DFT results

## TiZn (P4/mmm), (101) surface, 4.5 Å film
PBEsol+DMFT results
largest lasting moment of a d shell in the paramagnet: 0.646 μB
largest instantaneous moment of a d shell: 1.848 μB
mass enhancement of the quasiparticles: 1.518

## Cu2CdSnTe4 (copper cadmium tin telluride) (I-42m), manganese dopant on a cadmium site, 1 of 4 replaced
PBEsol+DMFT results
largest lasting moment of a d shell in the paramagnet: 4.800 μB
largest instantaneous moment of a d shell: 4.822 μB

## BaPd2Sb2 (P4/nmm)
PBEsol+DMFT results
largest lasting moment of a d shell in the paramagnet: 0.023 μB
largest instantaneous moment of a d shell: 0.690 μB
mass enhancement of the quasiparticles: 1.016

## Fe4Zn3, (001) film, about 10 Å thick ({100} on the underlying cubic axes), with Ag for the outermost Zn
PBEsol+DMFT results
largest lasting moment of a d shell in the paramagnet: 2.039 μB
largest instantaneous moment of a d shell: 2.478 μB

## BaCoSe2O8 (R-3), neutral oxygen-site vacancy (4-fold site), calculated in a cell of 36 atoms
PBEsol+DMFT results
largest lasting moment of a d shell in the paramagnet: 2.869 μB
largest instantaneous moment of a d shell: 2.896 μB

## TaW3Mo2N6 (tantalum tungsten molybdenum nitride) (P3m1)
PBEsol+DMFT results
largest lasting moment of a d shell in the paramagnet: 0.150 μB
largest instantaneous moment of a d shell: 1.757 μB

## Heusler NbCo2Ga, (110) face, 6.2 Å thick layer
PBEsol+DMFT results
largest lasting moment of a d shell in the paramagnet: 0.275 μB
largest instantaneous moment of a d shell: 1.745 μB
mass enhancement of the quasiparticles: 1.415

## Ag2AuVS4 (silver gold vanadium sulfide) (I-42m), (100) face, 5.5 Å thick layer
PBEsol+DMFT results
largest lasting moment of a d shell in the paramagnet: 0.033 μB
largest instantaneous moment of a d shell: 1.734 μB

## CrWN2 (chromium tungsten nitride) (Cm), nickel dopant on a chromium site, 1 of 8 replaced
PBEsol+DMFT results
largest lasting moment of a d shell in the paramagnet: 2.671 μB
largest instantaneous moment of a d shell: 2.976 μB

## Mn2Pt6Ni (Fmmm), (001) surface, 5.8 Å film
PBEsol+DMFT results
remark: not the ground state
largest lasting moment of a d shell in the paramagnet: 4.082 μB
largest instantaneous moment of a d shell: 4.170 μB

## CaCo2P2 (calcium cobalt phosphide) (P4/nmm), (100) face, 3.8 Å thick layer
PBEsol+DMFT results
largest lasting moment of a d shell in the paramagnet: 0.630 μB
largest instantaneous moment of a d shell: 1.485 μB
mass enhancement of the quasiparticles: 1.769

## VFe6Ir (P4/mmm), neutral Ir-on-Fe antisite (site 2 of 3), 32-atom cell
PBEsol+DMFT results
largest lasting moment of a d shell in the paramagnet: 2.177 μB
largest instantaneous moment of a d shell: 2.575 μB

## Fe2Al (P-3m1), (0001) surface, 5.1 Å film
PBEsol+DMFT results
largest lasting moment of a d shell in the paramagnet: 2.072 μB
largest instantaneous moment of a d shell: 2.410 μB

## WVS2Se2 (P3m1), neutral vanadium-on-tungsten antisite defect (next to 3 S and 3 Se), calculated in a cell of 36 atoms
PBEsol+DMFT results
largest lasting moment of a d shell in the paramagnet: 0.530 μB
largest instantaneous moment of a d shell: 1.843 μB

## RhNi3Se8 (P-3m1)
PBEsol+DMFT results
largest lasting moment of a d shell in the paramagnet: 0.068 μB
largest instantaneous moment of a d shell: 1.207 μB
mass enhancement of the quasiparticles: 1.115

## intermetallic NbRhCoGa (F-43m), zinc dopant on a gallium site, 1 of 8 replaced
PBEsol+DMFT results
largest lasting moment of a d shell in the paramagnet: 1.222 μB
largest instantaneous moment of a d shell: 1.698 μB